First-principles data

[HSE06 on r2SCAN geometries] amorphous In-Zn oxide (In:Zn = 5:1), In atom (bonded to 6 O; 2.95 Å from the defect) at interstitial H (charge +1; as a hydroxyl; nearest metals In at 2.5 Å, In at 2.6 Å, In at 2.7 Å, In at 2.8 Å and Zn at 2.9 Å) (remark: such values missed their lab check, which had only other elements; a learned potential made the glass): indium-115 quadrupolar coupling C_Q = 103 MHz
[DFT (r2SCAN)] amorphous indium gallium oxide with an atomic In:Ga ratio of 2:1, In atom (bonded to 6 O; 2.75 Å from the defect) at interstitial H (charge +1; as a hydroxyl; nearest metals In at 2.5 Å, In at 2.7 Å, Ga at 2.7 Å, In at 2.7 Å and In at 2.9 Å) (remark: such values missed their lab check, which had only other elements; a learned potential made the glass): indium-115 quadrupolar coupling C_Q = 141 MHz, asymmetry parameter η of the electric field gradient tensor = 0.54